At the r²SCAN level, a (010) slab of double perovskite Sr2CaReO6 (outermost layer O, subsurface O and Sr) shows an outward displacement of the outermost O atoms relative to the slab centre of -0.32 angstrom.

According to r²SCAN, the (110) surface of YPt2 (Fd-3m) (ending in half a plane of Pt over YPt) has an outward displacement of the outermost Pt atoms relative to the slab centre of -0.22 angstrom.

At the r²SCAN level, a (001) slab of orthorhombic La-Pt-Ga compound LaPtGa (Pnma) (outermost layer La, subsurface Pt) shows an outward displacement of the outermost La atoms relative to the slab centre of -0.08 angstrom.

At the r²SCAN level, the (311) surface of TiCr2 (Fd-3m) (ending in half a plane of Cr over Ti) shows an outward displacement of the outermost Cr atoms relative to the slab centre of -0.21 angstrom.